{"compound": "Zn2Si2SbAs3", "space_group": "C2", "method": "strained cells' levels (r2SCAN, without spin-orbit coupling)", "hole deformation potential [eV]": 1.5}
{"compound": "Mg4CdSb10", "space_group": "I41", "system": "temperature: 600, bands: hse06, carriers: holes, doping: 19", "method": "strained cells' levels (r2SCAN, without spin-orbit coupling)", "hole deformation potential [eV]": 1.3}